Computed values

LDA run on 1T-chromium ditelluride (remark: doubtful: it includes the strain energy of another functional's geometry) finished: formation energy = -0.07 eV atom⁻¹
r2SCAN run on PbSnSSe in Pm (remark: doubtful: it includes the strain energy of another functional's geometry) finished: formation energy = -0.57 eV atom⁻¹
TM run on Sc2CuSe in Cmcm (remark: doubtful: it includes the strain energy of another functional's geometry) finished: formation energy = -0.93 eV atom⁻¹
SG4 run on V5Ru6Zn in Cmmm (remark: doubtful: it includes the strain energy of another functional's geometry) finished: formation energy = -0.27 eV atom⁻¹